Mo in place of one Co atom 0.1 Å below the Co/Si-terminated CoSi(100) surface / BEEF-vdW on rescaled rev-vdW-DF2 geometries (remark: the same calculation in rev-vdW-DF2 missed its lab check on pure metals; the clean slab may be magnetic) / E_sub (Mo from Mo(s), Co to FM Co(s)): 1.16 eV
ZB InP, point defect Au_In, net spin 2 μB at charge 0 and 1 μB at charge -1 / r2SCAN (remark: the spin is unsure; such values missed their lab check) / ΔE_rel at q = 0, initial geometry q = -1: 0.11 eV / S (q = 0, from the q = -1 geometry): 8.6 / accepting-mode phonon energy ħΩ for charge state 0, along the 0/-1 configuration coordinate: 10 meV / ΔE_rel at q = -1, initial geometry q = 0: 0.11 eV / S (q = -1, from the q = 0 geometry): 8.9 / accepting-mode phonon energy ħΩ for charge state -1, along the 0/-1 configuration coordinate: 10 meV
diamond-cubic Ge (Fd-3m), interstitial Cr, in the growth that favours it most, with chemical potentials relative to the elements of -0.02 eV for Cr / r2SCAN with HSE06 band edges (remark: an unsure finite-size correction; a lower state may be missing; the defect may not keep this charge in a larger cell; not checked against measurements) / charge-state +2 formation energy (EF at the VB maximum): 2.02 eV
Si(110), with one H on each top Si atom, etch step (*Si)SiF3 + HF(g) + HF(g) → *SiH + HF(g) + SiF4(g) (HF breaking the last Si-Si back bond, with a second HF as the proton's relay; once the site has reacted with 2 HF), 1.25 nm² cell / transition-state theory on HSE06-D3(BJ)//r2SCAN+rVV10 with a ωB97M-V cluster correction (remark: r2SCAN+rVV10 missed its lab check on barriers) / log₁₀ of the surface reaction rate constant k (s⁻¹) from the adsorbed state at 25 °C: -18.8 / log₁₀ of the surface reaction rate constant k (s⁻¹) from the adsorbed state at 250 °C: -5.0 / log₁₀ of the surface reaction rate constant k (s⁻¹) from the adsorbed state at 600 °C: 2.4
reaction Ru(C6H6)* + O* → Ru* + cyclo[CH(O)CHCHCHCHCH]* on Ru(10-11) / optB88-vdW//rev-vdW-DF2 (remark: the same calculation in rev-vdW-DF2 missed its lab check; the saddle is only one stage's, and another may be higher; DFT didn't follow the whole path) / activation barrier with respect to the separately adsorbed reactants: 2.14 eV
polar orthorhombic (Pca21) ZrO2 with Y on 6.25% of the cation sites and compensating vacancies on 1.56% of the O sites, (001) film at -3% biaxial strain, one quasi-random Zr30Y2O63 cell, uniform polarization reversal through the tetragonal structure / r2SCAN+rVV10 / mean anion shift relative to the cation sublattice: 0.567 Å / path-averaged effective charge of an anion: -2.08 e
bare InAs(110), surface In atom (bonded to 3 As; 0.7 Å below the surface's top heavy atom; one of 6 alike) / r2SCAN ΔSCF on r2SCAN+rVV10 geometries / indium 3d5/2 core-electron binding energy shift (ΔCEBE) from the same level in the substrate: 0.30 eV / initial-state part of BE(In 3d5/2) − BE(substrate In 3d5/2): 0.17 eV / relaxation contribution to the In 3d5/2 chemical shift with respect to the substrate peak: 0.13 eV
F-covered W(110) (8.0 F atoms per nm² on the terrace), etch step *WOF2 + *F → WOF3(g) (the W is an adatom, and takes F from the terrace), 1.13 nm² cell / rev-vdW-DF2//r2SCAN+rVV10 (remark: not checked against measurements; the open-shell product is less sure) / energy change of reaction through to fully separated products: 3.72 eV / energy of the desorbed gaseous product relative to its adsorbed state: 3.84 eV
amorphous SiO2 with 4.1×10¹⁴ OH/cm², reaction O-[C4H12NSi]* + Hf(NO3)4 → O-Hf(NO3)3* + [C4H12NSi]NO3 at a full inhibitor layer of bis(dimethylamino)dimethylsilane (bound by SiMe2(NMe2)2 + H* → SiC4H12N* + C2H7N; 2.1 per nm²), less one molecule per cell,, 1.45 nm² cell / r2SCAN+rVV10 (remark: not checked against measurements; one patch of a glass that a learned potential made; the reference layer relaxed to a lower form; the slab has a lower form) / energy of the transition state with respect to the separated reactants: 1.04 eV / ETS − EIS, with the adsorbed state as initial state (IS): 1.95 eV / reaction energy with the products still adsorbed, referenced to the separated reactants: -0.08 eV / overall energy change of reaction from isolated reactants to isolated products: 0.98 eV
single F-for-O substitution in an amorphous InGaZnO4 model obtained by cooling at 3 K ps⁻¹, at an O site originally bonded to Ga at 1.84 Å, Ga at 1.86 Å, In at 2.20 Å, Fermi level at the conduction band minimum, against ½F2 and ½O2 / HSE06 (remark: a learned potential made the glass; not checked against measurements; one site in one model) / energy of formation for charge state +1: 0.12 eV / energy of formation for charge state -1: 1.31 eV
amorphous InGaZnO_x (In/Ga/Zn molar ratio 1/1/2), In atom (bonded to 6 O at 2.10 to 2.31 Å), defect-free, quenched sample 6 / r2SCAN (remark: such values missed their lab check, which had only other elements; a learned potential made the glass) / ¹¹⁵In quadrupolar coupling constant C_Q: 317 MHz / electric field gradient asymmetry parameter: 0.10
Ti(NH)F3(a) → TiF3(a) + NH(a), TiN(100), N/Ti termination / harmonic transition-state theory on rev-vdW-DF2 (remark: this method missed its lab check on barriers) / log10 of the forward rate coefficient in s⁻¹ at 200 °C: -14.3 / log10 of the forward rate coefficient in s⁻¹ at 300 °C: -9.4 / log10 of the forward rate coefficient in s⁻¹ at 400 °C: -5.9 / base-10 logarithm of the per-site reverse rate constant in s⁻¹ at 300 °C and unit coverages: 7.6
amorphous InGaZnO_x (In/Ga/Zn molar ratio 3/2/1), O atom (bonded to 2 In and 1 Ga; 2.04 Å from the defect) at interstitial H (charge -1; as a hydroxyl; nearest metals Ga at 2.4 Å, In at 2.8 Å, In at 2.9 Å, In at 3.1 Å and Ga at 3.1 Å) / r2SCAN (remark: not checked against measurements; a learned potential made the glass; metals trap two of the electrons, and in HSE06 such forms are almost never as stable as charge +1; includes a lasting rearrangement of the glass; without the cell's charged background, about 0.2 eV higher per unit of positive charge; with the core hole its sign may differ) / O 1s XPS binding energy shift (initial-state approximation) referenced to the mean of all O sites in the defect-free film: 0.20 eV / initial-state O 1s core-level binding energy shift relative to the same atom in the defect-free structure: 0.00 eV
Ca7Ni4Sn13 (P4/m, no. 83), r2SCAN structure / PBEsol / Fermi velocity averaged over the Fermi surface: 3.84 ×10⁵ m/s
amorphous In-Ga-O with In:Ga = 1:2, Ga atom (bonded to 4 O; 3.08 Å from the defect) at interstitial H (charge -1; as H on metal; nearest metals Ga at 1.5 Å, Ga at 2.2 Å, Ga at 2.8 Å, Ga at 3.1 Å and Ga at 3.7 Å) / r2SCAN (remark: such values missed their lab check; a learned potential made the glass; usually not the lowest form at this charge; includes a lasting rearrangement of the glass) / ⁷¹Ga quadrupole coupling C_Q (eQV_zz/h): -19.6 MHz / electric field gradient asymmetry parameter: 0.68
the aqueous cleavage of the Si-O bond of Si(OSiH3)(OH)2-OSiH3 (a cluster model of SiO2) by water (helped by HF), 3 further explicit waters, etchant at 1 mol/L, associative path / LC-ωPBE-D3(BJ)/SMD//B3LYP-D4 (remark: this method missed its lab check) / G_rel of the product complex (25 °C, reference: infinitely separated reactants): 40.1 kJ/mol
In-doped m-ZrO2 (P21/c), 12.5 cat% In, with 3.12% compensating O vacancies, stress-free, one quasi-random Zr28In4O62 cell / LDA (remark: not checked against measurements) / ⟨ε∞⟩: 5.14
V_O+H complex in a-GaZnO with Ga:Zn = 5:1 / DD-PBE0 (remark: a learned potential made the glass; not checked against measurements) / standard deviation over sites of the reaction energy per H for filling the vacancy from H2 gas, charge state 0 empty and +1 filled, Fermi level at the CBM: 0.47 eV / standard deviation over sites of the reaction energy per H for filling the vacancy from H2 gas, charge state +2 empty and +1 filled, Fermi level at the CBM: 0.63 eV
CF2⁻ + CHF channel of dissociative attachment to C2HF3 in the gas phase, parent molecule: trifluoroethylene / r2SCAN-D4//ωB97X-D3(BJ) (remark: not checked against measurements) / reaction threshold energy from thermochemistry at 0 K: 4.40 eV
the 180° domain wall on (010) in polar orthorhombic (Pca21) Hf0.964Si0.036O2, with the tetragonal pattern reversed and the polar layers in register, which is locally Pbca, one random arrangement of 168 sites / LDA on r2SCAN+rVV10 geometries (remark: not checked against measurements; a lower form on the path isn't counted) / σDW: -33 mJ/m²
amorphous Ga-Zn-O with Ga:Zn = 1:5, O atom (bonded to 1 Ga and 3 Zn; 3.22 Å from the defect) at interstitial H (charge +1; as a hydroxyl; nearest metals Zn at 2.4 Å, Zn at 2.5 Å, Zn at 2.5 Å, Zn at 2.6 Å and Zn at 2.6 Å) / LAK on r2SCAN geometries (remark: such values missed their lab check; a learned potential made the glass; the sign means little, as η is near 1) / ¹⁷O C_Q: -1.93 MHz
cation-deficient wurtzite Al0.75Sc0.25N with 2.08% of cation sites vacant to compensate Zr on 6.25% of cation sites, (0001) film at +3% biaxial strain, one quasi-random Al32Sc12Zr3N48 cell / PBEsol (remark: not checked against measurements; linear only in small fields) / κ⊥ (static, perpendicular to c, fixed strain): 10.67 / κ33 (static, fixed strain): 20.56
dissociation of adsorbed MoO(N(CH3)2) into adsorbed MoO and adsorbed N(CH3)2 on Mo(110) / RPBE//rev-vdW-DF2 (remark: this method puts whole depositions too far uphill) / ΔE_rxn (species adsorbed separately): 0.44 eV
corundum (Al2O3), point defect Ta_Al, in its lowest form at each charge / HSE06 (remark: not checked against measurements) / ε(2+/+) − Ev: 4.42 eV / pressure coefficient of ε(+2/+1) − EV: -2 meV/GPa / rate of change with pressure of EC − ET for the (+2/+1) level: 53 meV/GPa